Calculated properties

Formula; Space group; Theory; Density of states within about 0.2 eV of the Fermi level [states/eV per atom]
Zr₄AgGa; I422, No. 97; mBEEF; 1.110